DFT results

Calculations on *CH3C(CH3)NCCHN → *CH3C(CH2)NCCHN + *H on the Co/Si-terminated CoSi2(110) facet with RPBE//rev-vdW-DF2 (remark: not checked against measurements) yield a ΔE_rxn (species adsorbed separately) of 0.58 eV.

Calculations on an ordered monolayer of the alkyne C8H6 (R-C≡CH → RCC* + ½ H2, R = phenyl) on (111) face of bare platinum with optB88-vdW on rev-vdW-DF2 geometries (remark: not checked against measurements; a small difference, which magnifies errors) yield a ΔE per added molecule (3.75 → 4.28 molecules/nm², ΔE < 0 favorable) of -0.9 eV.

With rev-vdW-DF2, we obtain for an ordered monolayer of the sulfonic acid C18H38O3S (R-SO3H → RSO3* + ½ H2, R = octadecyl) on (111) face of bare gold (remark: not checked against measurements; without the herringbone reconstruction; a small difference, which magnifies errors) a ΔE per added molecule (3.43 → 3.92 molecules/nm², ΔE < 0 favorable) of -1.6 eV and a ΔE per added molecule (3.92 → 4.58 molecules/nm², ΔE < 0 favorable) of -2.1 eV.

Calculations on an O atom (bonded to 3 Ga at 1.82 to 1.94 Å) in amorphous ternary oxide containing indium and gallium in a mole ratio of 1 to 5 (quenched, defect-free, sample ID 6) with DFT-r2SCAN (remark: such values missed their lab check; a learned potential made the glass) yield a ¹⁷O quadrupole coupling constant (C_Q) of 5.96 MHz and an electric-field-gradient (EFG) asymmetry η of 0.53.